First-principles data

When the Al primary knock-on atom (PKA) in AlF3 (aluminum fluoride) (α-AlF3 structure, bonded to 6 F, 176-atom cell at 0 K, kicked about 3° off [10-10], 40° from pointing at a bonded neighbour, on a line that passes 1.1 Å from the F atom 1.4 Å ahead, one trajectory after a recoil of 81 eV) is calculated with r2SCAN molecular dynamics, the time of the highest potential energy is 78.1 fs, the distance of the struck atom from its site (at the highest potential energy) is 6.61 Å, the closest Al-Al approach in the cell is 2.15 Å, the closest Al-F approach in the cell is 1.13 Å and the closest F-F approach in the cell is 1.61 Å.

We ran r2SCAN molecular dynamics on the B primary knock-on atom (PKA) in BN (hexagonal BN structure, bonded to 3 N, 192-atom cell at 0 K, at r2SCAN+rVV10's lattice, kicked about 3° off [0001], 88° from pointing at a bonded neighbour, on a line that passes 0.2 Å from the N atom 3.2 Å ahead, one trajectory after a recoil of 39.1 eV) and found that its time of the highest potential energy is 10.9 fs, its distance of the struck atom from its site (at the highest potential energy) is 2.37 Å, its closest B-B approach in the cell is 1.65 Å, its closest B-N approach in the cell is 0.92 Å and its closest N-N approach in the cell is 1.23 Å.

When a recoiling Sb atom in Sb2Te3 (tetradymite structure, bonded to 6 Te, 140-atom cell at 0 K, at r2SCAN+rVV10's lattice, kicked about 3° off the line of one of its bonds, towards that neighbour, 3° from pointing at a bonded neighbour, 54° from the c axis, on a line that passes 0.1 Å from the Te atom 3.0 Å ahead, one trajectory after a recoil of 14.3 eV) is calculated with r2SCAN molecular dynamics, the time of the highest potential energy is 255.3 fs, the distance of the struck atom from its site (at the highest potential energy) is 0.14 Å, the closest Sb-Sb approach in the cell is 3.20 Å, the closest Sb-Te approach in the cell is 2.00 Å and the closest Te-Te approach in the cell is 2.13 Å.

When a recoiling O atom in HfO2 (monoclinic baddeleyite structure, axes a < b < c, β = 99°, bonded to 3 Hf, 192-atom cell at 0 K, kicked along [0.28 -0.91 -1], 45° from pointing at a bonded neighbour, on a line that passes 0.3 Å from the O atom 2.5 Å ahead, one trajectory after a recoil of 39.1 eV) is calculated with r2SCAN molecular dynamics (remark: the pseudopotentials are a few % off in the closest collision), the time of the highest potential energy is 15.3 fs, the distance of the struck atom from its site (at the highest potential energy) is 2.13 Å, the closest Hf-Hf approach in the cell is 2.75 Å, the closest Hf-O approach in the cell is 1.29 Å and the closest O-O approach in the cell is 1.01 Å.